Computed values

cubic Bi4InBa in F-43m / r2SCAN+rVV10 / field gradient Vzz (Ba): 0.00 ×10²¹ V/m² / field gradient Vzz (In): 0.00 ×10²¹ V/m² / field gradient Vzz (Bi): 42.5 ×10²¹ V/m² / field gradient's asymmetry (Bi): 0.00 / quadrupole coupling size (Bi): 433 MHz / highest NQR line (Bi): 72.2 MHz
rhombohedral VMgY2O6 in R-3 / HSE06 hybrid DFT / sizes of the largest moments within atomic spheres (V): 0.78 μB